crystal & space group & method & result \\
\hline
IrTe2Br & R3m & HSE06 hybrid DFT & computed band gap 0.90 eV \\
Ti2NbAuC & P4/mmm & r2SCAN meta-GGA & field gradient Vzz (Ti) -11.2 ×10²¹ V/m²; field gradient's asymmetry (Ti) 0.23; quadrupole coupling size (Ti) 67.0 MHz; highest NQR line (Ti) 14.3 MHz; field gradient Vzz (Nb) -23.4 ×10²¹ V/m²; field gradient's asymmetry (Nb) 0.00 \\